DFT results

Task: estimate the PBEsol result for CsKMnF6 [No. 216] (lattice fixed to that of CsRbMnF6).
Answer: net magnetic moment 0.33 μB per atom

Q: What does PBE give for CsMnI3 [No. 194] (strained +2.4% in shear between [1-100] and [0001])?
A: The net magnetic moment is 0.00 μB per atom.

Q: What does PBE give for VTiTe4 [No. 10]?
A: The net magnetic moment is 0.24 μB per atom.

Q: What does PBE+U give for CoNiO3 [R-3]?
A: The net magnetic moment is 0.60 μB per atom.

Task: estimate the LDA+U result for CrFeO3 [No. 161] (+1% biaxial strain parallel to (0001)).
Answer: net magnetic moment 0.00 μB per atom

Task: estimate the PBEsol result for Co2Pt2SiGe [No. 156].
Answer: net magnetic moment 0.18 μB per atom

Q: What does PBE give for MgFe6GaGe5 [P-6m2]?
A: The net magnetic moment is 0.00 μB per atom.

Task: estimate the LDA result for ZrVS4 [No. 187] (remark: doubtful).
Answer: net magnetic moment 0.07 μB per atom

Task: estimate the PBE+U result for Ba3Cr2O7 [No. 64].
Answer: net magnetic moment 0.00 μB per atom

Task: estimate the PBEsol result for InGaCuO4 [No. 160] (+2% [0001] uniaxial strain).
Answer: net magnetic moment 0.14 μB per atom

Q: What does PBEsol give for La2Mn3AuSi4 [No. 115] (+1.5% biaxial strain parallel to (001))?
A: The net magnetic moment is 0.58 μB per atom.

Task: estimate the PBE+rVV10L result for La2NiO4 [No. 139] (at a pressure of 2 GPa).
Answer: net magnetic moment 0.16 μB per atom

Q: What does r2SCAN give for ZrTi3CrN5 [No. 107]?
A: The net magnetic moment is 0.25 μB per atom.

Q: What does PW91 give for CrTiCN [No. 123] (-1% [100] uniaxial strain) (remark: not the ground state)?
A: The net magnetic moment is 0.51 μB per atom.

Q: What does vdW-DF-cx give for TaTiO4 [No. 14]?
A: The net magnetic moment is 0.16 μB per atom.

Task: estimate the PBEsol result for HfVSe4 [No. 166].
Answer: net magnetic moment 0.32 μB per atom